Calculated properties

At the TASK level, a regular Si-Si bond with added NH near the interface of SiO2 on relaxed Si0.25Ge0.75(001) (0.7 Å into the Si0.25Ge0.75 from interface 2) (remark: one site in one model; one charge is only metastable; a lower structure may be missing; its rebonding leaves an atom further out short of a bond; the same calculation in HSE06 missed its lab check) shows an energy of the 0/-1 transition level relative to the valence-band edge of Si₀.₂₅Ge₀.₇₅ of 2.33 eV, an energy of the 0/-2 transition level relative to the valence-band edge of Si₀.₂₅Ge₀.₇₅ of 1.64 eV and an energy of the -1/-2 transition level relative to the valence-band edge of Si₀.₂₅Ge₀.₇₅ of 0.96 eV.